{"formula": "IrRh4", "case": "slab cut parallel to the (110) plane, about 8 Å thick ({210} on the underlying cubic axes), with Co for the outermost Rh", "xc": "PBEsol", "net magnetization [μB/atom]": 0.45}
{"formula": "CdHgMg2Te4", "sg": "I-4, #82", "case": "I(Te), 1 in 16", "xc": "PBEsol", "lattice constant a [Å]": 6.534, "cell parameter along the c axis [Å]": 12.90, "doped-site bond distance d_avg, averaged over the 4 nearest neighbours [Å]": 3.065, "per-atom volume change ΔV/V0 [%]": 1.655}
{"formula": "InCdGaF6", "sg": "P312", "case": "neutral H interstitial, 27-atom cell, from the pure elements", "xc": "SCAN+rVV10", "remark": "doubtful: it includes the strain energy of another functional's geometry", "formation energy E_f [eV]": 2.22}
{"formula": "C8NbTa3Ti4", "sg": "P-1, #2", "case": "neutral Nb(Ta) (site 1 of 2), 32-atom cell", "xc": "r2SCAN", "density of electronic states g(E) within roughly 0.4 eV on either side of the Fermi level [states/eV per atom]": 0.290}
{"formula": "BFe2Rh6(111) surface", "sg": "Fm-3m, #225", "case": "17.9 Å film", "xc": "HSE06", "density of electronic states g(E) within roughly 0.2 eV on either side of the Fermi level [states/eV per atom]": 0.440, "spin polarization near the Fermi level [%]": 19.14, "max. atomic spin moment ms [μ_B]": 3.803}
{"formula": "CdCsCuSe2", "sg": "Cmme, #67", "xc": "HSE06", "ΔEf [eV atom⁻¹]": -0.85}
{"formula": "Pt2Pd", "sg": "I4/mmm", "case": "Ga substituting for Pt, 1 in 18", "xc": "r2SCAN", "density of electronic states g(E) within roughly 0.4 eV on either side of the Fermi level [states/eV per atom]": 1.289}
{"formula": "Cs2F6Pt(11-20) surface", "sg": "P-3m1, #164", "case": "6.2 Å film", "xc": "HSE03", "computed bandgap [eV]": 4.57}
{"formula": "NbRh(001) surface", "sg": "Pmma, #51", "case": "14.4 Å film", "xc": "HISS", "remark": "doubtful: it includes the strain energy of another functional's geometry", "specific surface energy [J/m^2]": 2.61}
{"formula": "HgTe3Zn2", "sg": "P3m1, #156", "xc": "PET-OMat-S (machine-learned potential)", "remark": "without LO-TO splitting", "ω_max(Γ) [cm-1]": 174}
{"formula": "SnTe2", "sg": "I4/mmm, #139", "xc": "r2SCAN+rVV10", "density of electronic states g(E) within roughly 0.4 eV on either side of the Fermi level [states/eV per atom]": 0.556}
{"formula": "AlGa3La(100) surface", "sg": "I4mm, #107", "case": "4.5 Å film", "xc": "LDA", "remark": "doubtful", "density of electronic states g(E) within roughly 0.2 eV on either side of the Fermi level [states/eV per atom]": 0.814}